First-principles data

tetragonal Ca5InSb2 in I4/mcm by r²SCAN+rVV10 -> mass density 3.88 g/cm^3, atomisation energy per atom 3.34 eV per atom, electronic DOS g(E_F) 0.272 per eV per atom
orthorhombic K3Na5O6Pb in Pnma by r2SCAN -> mass density 3.51 g/cm^3, signed distance to the hull of all other phases (positive above) 57 meV/atom, atomisation energy per atom 3.19 eV per atom
tetragonal As2Ba2OSr2 in I4/mmm by r2SCAN -> mass density 4.92 g/cm^3, signed distance to the hull of all other phases (positive above) -59 meV/atom, atomisation energy per atom 4.20 eV per atom
BaPdAs2 in Pmma by r²SCAN+rVV10 -> mass density 6.06 g/cm^3, signed distance to the hull of all other phases (positive above) 72 meV/atom, atomisation energy per atom 4.07 eV per atom, electronic DOS g(E_F) 0.02 per eV per atom
orthorhombic Ga2MgO8Si2 in Cmce by r2SCAN -> mass density 4.56 g/cm^3, signed distance to the hull of all other phases (positive above) 75 meV/atom, atomisation energy per atom 5.64 eV per atom
PbLaO2Cl in I4mm by r2SCAN -> mass density 6.52 g/cm^3, signed distance to the hull of all other phases (positive above) 29 meV/atom, atomisation energy per atom 5.32 eV per atom
Na2SiN2 in Pbcn by r2SCAN -> mass density 2.74 g/cm^3, atomisation energy per atom 4.05 eV per atom
orthorhombic H3RuY in Cmcm by r2SCAN -> mass density 6.39 g/cm^3, signed distance to the hull of all other phases (positive above) 17 meV/atom, atomisation energy per atom 4.04 eV per atom, electronic DOS g(E_F) 0.33 per eV per atom
LiPt2Zn in P-6m2 by r2SCAN -> mass density 13.53 g/cm^3, signed distance to the hull of all other phases (positive above) 144 meV/atom, atomisation energy per atom 4.10 eV per atom, electronic DOS g(E_F) 0.46 per eV per atom
trigonal BrCdF5Hg2 in P3m1 by r²SCAN+D4 -> mass density 8.03 g/cm^3, signed distance to the hull of all other phases (positive above) 61 meV/atom
PtCu4Al2 in C2/m by r2SCAN -> mass density 9.40 g/cm^3, signed distance to the hull of all other phases (positive above) 35 meV/atom, atomisation energy per atom 4.47 eV per atom, electronic DOS g(E_F) 0.24 per eV per atom
tetragonal Te3Tl5 in I4/mcm by r²SCAN+rVV10 -> mass density 9.14 g/cm^3, signed distance to the hull of all other phases (positive above) -11 meV/atom, atomisation energy per atom 2.73 eV per atom, electronic DOS g(E_F) 0.30 per eV per atom; vs experimental value: density = 9.29 g/cm³ (Cr5B3 type, X-ray density, X-ray diffraction)
tetragonal AgAuMn2 in I4/mmm by r2SCAN -> mass density 10.45 g/cm^3, signed distance to the hull of all other phases (positive above) 92 meV/atom, atomisation energy per atom 3.35 eV per atom, electronic DOS g(E_F) 0.35 per eV per atom
tetragonal La2LuSb2Y in P-4m2 by r2SCAN -> mass density 7.03 g/cm^3, signed distance to the hull of all other phases (positive above) 24 meV/atom, atomisation energy per atom 4.57 eV per atom, electronic DOS g(E_F) 0.73 per eV per atom
orthorhombic C4Lu4NNi2 in Pmm2 by r²SCAN+rVV10 -> mass density 10.51 g/cm^3, signed distance to the hull of all other phases (positive above) 31 meV/atom, atomisation energy per atom 6.58 eV per atom, electronic DOS g(E_F) 0.28 per eV per atom
Pb2SnF6 in Aem2 by r²SCAN+rVV10 -> mass density 7.26 g/cm^3, signed distance to the hull of all other phases (positive above) 6 meV/atom, atomisation energy per atom 4.21 eV per atom
hexagonal ordered MoSe1.5S0.5 in P-6m2 by r²SCAN+rVV10 -> mass density 5.81 g/cm^3, signed distance to the hull of all other phases (positive above) 27 meV/atom, atomisation energy per atom 4.65 eV per atom
cubic InPt2Sc in Fm-3m by r2SCAN -> mass density 13.01 g/cm^3, signed distance to the hull of all other phases (positive above) 12 meV/atom, atomisation energy per atom 5.46 eV per atom, electronic DOS g(E_F) 0.43 per eV per atom
ZnIn2GeO6 in R3 by r2SCAN -> mass density 6.92 g/cm^3, atomisation energy per atom 4.47 eV per atom
tetragonal CaIrN in P4/mmm by r²SCAN+rVV10 -> mass density 8.42 g/cm^3, signed distance to the hull of all other phases (positive above) -60 meV/atom, atomisation energy per atom 5.62 eV per atom, electronic DOS g(E_F) 0.28 per eV per atom
orthorhombic CaCu2H5 in Cmmm by r2SCAN -> mass density 4.24 g/cm^3, atomisation energy per atom 2.87 eV per atom, electronic DOS g(E_F) 0.12 per eV per atom
TlLu(SO4)2 in R-3 by r²SCAN+rVV10 -> mass density 5.53 g/cm^3, signed distance to the hull of all other phases (positive above) 10 meV/atom, atomisation energy per atom 5.07 eV per atom
orthorhombic Cs4O6Rb2 in Immm by r2SCAN -> mass density 4.42 g/cm^3, signed distance to the hull of all other phases (positive above) 9 meV/atom, atomisation energy per atom 2.90 eV per atom
monoclinic BaSe4SiSr in P21 by r²SCAN+rVV10 -> mass density 4.67 g/cm^3, atomisation energy per atom 4.51 eV per atom